{"formula": "bare RuO2(110) vs. amorphous SiO2 (4.1 OH nm⁻²)", "case": "initial uptake of HfCl4 with no inhibitor, precursor at 10 Pa", "xc": "transition-state theory on optB88-vdW//r²SCAN+rVV10 (no better than guessing on published processes)", "remark": "r2SCAN+rVV10 missed its lab check on sticking probabilities; first steps on ideal surfaces, not a film's selectivity; one patch of a glass that a learned potential made; the slab has a lower form; this approach missed its lab check on selectivity; uptake on RuO2(110) may be too high", "log10 of the uptake rate on RuO2(110) over that on SiO2 (150 °C)": 0.0, "log10 of the uptake rate on RuO2(110) over that on SiO2 (250 °C)": 0.0, "log10 of the uptake rate on RuO2(110) over that on SiO2 (350 °C)": 0.1}